Computed values

When the band of the bend of CH bonded to two C and Hf (mixed with the C-C stretch of CH bonded to two C and Hf; the 3rd highest in wavenumber of 6 such; 2 modes per cell) at the reacting site after the step O-H* + (O)2Hf(C5H5)(NMe2)* → (O)3Hf(C5H5)* + HNMe2 (earlier: HfCp(NMe2)3 binds at O-H and loses NMe2 as HNMe2, then the grafted group loses NMe2 as HNMe2 to another O-H) on amorphous SiO2 with 4.1 OH per nm² (1.5 nm² cell) is calculated with r2SCAN+rVV10 (remark: not checked against measurements; one small patch, and a learned potential made the glass; the product may have lower forms), the IR intensity per cell from the dynamic dipole normal to the surface is 1.2 km/mol. When Hf at the Σ17 (410)[001] symmetric tilt grain boundary in fcc Cu (one solute atom per 0.79 nm²) is calculated with PBEsol (remark: only its sign in r2SCAN was checked against measurements), the Rice-Wang strengthening energy per solute atom (positive = strengthening, negative = embrittling), solute left at its as-cleaved site is 1.39 eV. We ran r2SCAN molecular dynamics on the recoil ejection of Al from the surface of unterminated amorphous Al2O3 (single recoil event of 19.55 eV, Al knocked outward at 0° to the surface normal, starting 1.23 Å below the highest atom, 4 Al-O bonds to the substrate, 1.11 nm² supercell at 0 K) (remark: a learned potential made the glass) and found that its aluminum height increase Δh at 41.75 fs is 3.56 Å, its aluminum height increase Δh at 49.37 fs is 4.01 Å, its aluminum height increase Δh at 59.38 fs is 4.54 Å, its aluminum height increase Δh at 70.33 fs is 5.07 Å and its aluminum height increase Δh at 80.11 fs is 5.52 Å. When the reaction H* + H* → H2(g) (recombinative desorption) at two bonded surface atoms (In-H and N-H) on otherwise clean InN(11-20) surface (lateral cell area of 1.40 nm²) is calculated with rev-vdW-DF2//r2SCAN+rVV10 (remark: r2SCAN+rVV10 missed its lab check on barriers), the energy barrier is 2.00 eV and the energy barrier of the reverse surface reaction, from adsorbed products is 0.85 eV. When planar-constrained hexagonal h-GaN with 8.33% of the cations replaced by Ca and 8.33% by Hf (+2% biaxial strain relative to the wurtzite phase's (0001) plane, one Ga40Ca4Hf4N48 SQS cell) is calculated with LDA (remark: not checked against measurements), the unit-cell dimension a is 3.300 Å and the c is 4.771 Å. We ran r2SCAN on r2SCAN+rVV10 geometries on one Ne atom in Al2SiO5 (amorphous) (remark: not checked against measurements; a learned potential made the glass) and found that its median of E_TS − E_gas for permeation over 5 cells (TS: highest point of the easiest path through the glass, gas: free-gas reference state) is 1.74 eV. We ran DD-RSH-CAM on a substitutional Si impurity at the Al site in cubic InAl3As4 (space group #215) (ordered alloy) (remark: this method missed its lab check) and found that its most positive thermodynamically stable charge state is 1 e and its lowest thermodynamically stable charge state is -1 e. We ran PBEsol on HSE06 geometries on a substitutional W impurity at the Ga site in β-Ga2O3 (space group #12) (charge +1, spin 1, on the Ga site with 6 O at a mean 2.00 Å, about C1 symmetry, nucleus: Ga with 6 O at 1.91 to 2.13 Å, 3.13 Å from the atom with the most spin) and found that its ⁶⁹Ga quadrupole coupling constant is 9.07 MHz and its atomic spin population (Voronoi partitioning) is 0.019 electrons. We ran B3LYP-D4/C-PCM on aqueous GeF3-NH2 (before any attack on the bond shown by the dash) and found that its Ge–N distance to the leaving group is 1.785 Å. When the gas-phase reaction SnClF3 + HF → SnF4 + HCl is calculated with ωB97X-D3(BJ), the d(Sn–F) of the new bond in the first product is 1.88 Å, the Mayer bond order of the first product's new tin–fluorine bond is 0.91, the Hirshfeld charge q(Sn) in the first product is 0.98 e, the newly formed H–Cl bond distance in product 2 is 1.28 Å and the Mayer bond order of the new H-Cl bond in the second product is 0.99. When a substitutional Fe impurity at the Y site in C-type Y2O3 (q = -2, S = 3/2, 6-fold coordinated Y site with a mean O–Y distance of 2.28 Å, approximate C1 symmetry) is calculated with PBEsol on HSE06 geometries, the combined contribution of all iron atoms to the net spin magnetisation is 3.02 electrons, the combined contribution of all oxygen atoms to the net spin magnetisation is 0.12 electrons and the combined contribution of all yttrium atoms to the net spin magnetisation is -0.14 electrons. We ran CCSD(T) with a fixed core hole on r2SCAN+rVV10 geometries on an F atom (bonded to Si; one of 2 alike) of gaseous silicon difluoride (SiF2) (gas phase, single molecule) and found that its F 1s core-level shift (CLS) from the line of F bound to H in gas-phase HF is -1.08 eV.